Computed values

Task: estimate the r2SCAN result for Rh2Pd3Pt2 (space group C2/m).
Answer: mean Rh spin moment together with the spin it induces in its surroundings 1.21 μB and mean Pt spin moment together with the spin it induces in its surroundings 0.49 μB

Task: estimate the r2SCAN result for Sc2Rh2O7 (space group Fd-3m).
Answer: mean Rh spin moment together with the spin it induces in its surroundings 1 μB

Q: What does r2SCAN+U give for Sr(VO)2(PO4)2 (space group Fdd2)?
A: The mean V spin moment together with the spin it induces in its surroundings is 1 μB.

Task: estimate the r2SCAN+U result for K2FeF5 (space group C2/m).
Answer: mean Fe spin moment together with the spin it induces in its surroundings 5 μB